Simulation summary

Task: estimate the PET-OMAD-S (machine-learned potential) result for Ca₆PtAg in Amm2 (uniaxial strain ε = +0.75% along [010]).
Answer: elastic strain energy 0.130 meV per atom and applied uniaxial stress (σ > 0 for tension) 0.186 GPa

Q: What does HSE give for TaNiGe in P63mc?
A: The ΔE_f is -0.44 eV per atom.

Q: What does PBEsol+D3(BJ)-ATM give for MgGa2Te4 in P-42m (remark: without LO-TO splitting)?
A: The highest Γ-point phonon frequency is 290 cm-1.

Q: What does HSE06+D3 give for O1-nickel(IV) oxide (uniaxial strain ε = -0.8% along [11̄00])?
A: The cell volume per atom is 10.1 Å³/atom.

Q: What does HSE give for Pt₄Si₃Ge₅ in P4̄3m?
A: The bulk modulus B is 148 GPa.

Q: What does rVV10 give for germanium monophosphide in C2/m?
A: The electronic density of states near the Fermi level (within about 0.4 eV) is 0.087 states/eV per atom and the highest phonon frequency at q = 0 for the cell used in the calculation is 354.2 cm-1.

Task: estimate the r²SCAN result for MgHfSiO₅ in Cc (external pressure of 4 GPa).
Answer: cell volume per atom 11.8 Å³/atom

Q: What does LDA give for HfTaAl₄ in F4̄3m (same cell size and shape as HfZrAl₄)?
A: The electronic density of states near the Fermi level (within about 0.2 eV) is 0.471 states/eV per atom.

Task: estimate the GGA-PBEsol result for calcium zirconium hexafluoride in C2/m.
Answer: ⟨d⟩ from the Zr site to its 6 NNs 2.010 angstrom

Q: What does HSE give for Ga2Al2N3As in Cmm2 (on the lattice of Ga2Al2N3P)?
A: The computed E_g^dir is 0.397 eV.

Task: estimate the HSE result for MgSbS in Pmn2₁ (remark: doubtful: it includes the strain energy of another functional's geometry).
Answer: ΔE_f -0.63 eV per atom

Q: What does GGA-PBEsol give for AlB₂N₃ in P4̄m2 (biaxial ε_∥ = +1.5%, (001) plane) (remark: without LO-TO splitting)?
A: The highest Γ-point phonon frequency is 1127 cm-1.

Task: estimate the GGA-PBEsol result for SrAl₄S₇ in C2/c (uniaxial strain ε = -2% along [010]).
Answer: lowest optical-branch frequency at the BZ center (negative for an imaginary mode) 30.11 cm-1, relative permittivity ε_r (electronic contribution, averaged over directions) 4.686 and long-wavelength index of refraction (isotropic average) 2.165

Task: estimate the r²SCAN result for RhPtNi₂Ge₂ in P4mm.
Answer: computed band-gap energy 0.00 eV

Q: What does HSE give for Al₅Ga in C2?
A: The cell volume per atom is 22.9 Å³/atom.

Task: estimate the GGA-PBEsol result for InMnP in P4/nmm (same cell size and shape as MgMnP).
Answer: lowest optical-branch frequency at the BZ center (negative for an imaginary mode) -82.21 cm-1

Task: estimate the PET-MAD-S 1.6 (machine-learned potential) result for Sn₂Ge₃S₂Se₃ in R3m (remark: without LO-TO splitting).
Answer: highest Γ-point phonon frequency 272 cm-1

Q: What does HSEsol give for HfZrInAl in P4mm?
A: The electronic density of states near the Fermi level (within about 0.2 eV) is 0.525 states/eV per atom and the mean magnitude of the group velocity on the Fermi surface is 5.135 10⁵ m/s.

Q: What does PET-OMat-S+D3(BJ) (machine-learned potential) give for Mg₄SeTe₃ in I4̄2m (biaxial ε_∥ = -1.6%, (001) plane)?
A: The cell volume per atom is 30.7 Å³/atom.

Task: estimate the Stillinger-Weber (force field) result for CdHg₄S₄Se in R3m.
Answer: modulus of rigidity (Hill average) 25.67 GPa, isotropic Young's modulus in the Voigt–Reuss–Hill (VRH) scheme 68.00 GPa, stiffness matrix element C11 101.5 GPa, stiffness matrix element C12 49.19 GPa, stiffness matrix element C13 43.92 GPa and stiffness matrix element C33 104.6 GPa

Task: estimate the LDA result for TlMgBiBr₆ in P312.
Answer: computed band-gap energy 2.69 eV

Task: estimate the HSE06+BSE result for KLuO₂ in P6₃/mmc (shear strain of +6.75% between the [11̄00] and [112̄0] directions).
Answer: n(589 nm) with excitonic effects 1.980

Task: estimate the GGA-PBEsol result for Mo₂Ga in I4/mmm.
Answer: ΔE_f -0.10 eV per atom

Q: What does r²SCAN-L give for MoAl₂ in Cmmm?
A: The electronic density of states near the Fermi level (within about 0.2 eV) is 0.705 states/eV per atom.